Calculated properties

KO$_3$Cl (space group Pnma), +2.25% shear strain between [001] and [100]
functional: r2SCAN
mean nearest-neighbour (NN) spacing: 1.750 Å
shortest bond length from Cl to its first coordination sphere: 1.489 Å
longest Cl–neighbour distance in the first coordination sphere: 1.491 Å

2H-silicon carbide, -1.5% uniaxial strain along [11-20], other dimensions held
functional: PBEsol
mean nearest-neighbour (NN) spacing: 1.871 Å
shortest bond length from C to its first coordination sphere: 1.871 Å
longest C–neighbour distance in the first coordination sphere: 1.893 Å

ordered Hf$_{0.5}$Zr$_{0.5}$O$_2$ (space group P-4m2), +4.5% shear strain between [001] and [110]
functional: PBEsol
mean nearest-neighbour (NN) spacing: 2.062 Å
shortest bond length from Zr to its first coordination sphere: 2.068 Å
longest Zr–neighbour distance in the first coordination sphere: 2.072 Å

HfSnSi$_2$O$_8$ (space group I-4m2), on the lattice of HfGeSi2O8
functional: PBE
mean nearest-neighbour (NN) spacing: 1.696 Å
⟨d$_{NN}$⟩ (Sn site, 8-fold coordination): 2.173 Å

Fe$_2$CoNi (space group Pmmm), +3% biaxial strain in the (100) plane, other dimensions held
functional: PBEsol
mean nearest-neighbour (NN) spacing: 2.480 Å
shortest bond length from Ni to its first coordination sphere: 2.480 Å
longest Ni–neighbour distance in the first coordination sphere: 2.572 Å

PdCuIn (space group P3m1), on the lattice of NiCuIn
functional: LDA
mean nearest-neighbour (NN) spacing: 2.528 Å
⟨d$_{NN}$⟩ (Pd site, 14-fold coordination): 2.768 Å

iron (Fe) (space group I4/mmm), +1.6% uniaxial strain along [100], other dimensions held
functional: PBE
mean nearest-neighbour (NN) spacing: 2.418 Å
shortest bond length from Fe to its first coordination sphere: 2.418 Å
longest Fe–neighbour distance in the first coordination sphere: 2.520 Å

Nb$_2$CN (space group R-3m), +3.6% biaxial strain in the (0001) plane, other dimensions held
functional: LDA
mean nearest-neighbour (NN) spacing: 2.238 Å
shortest bond length from Nb to its first coordination sphere: 2.229 Å
longest Nb–neighbour distance in the first coordination sphere: 2.269 Å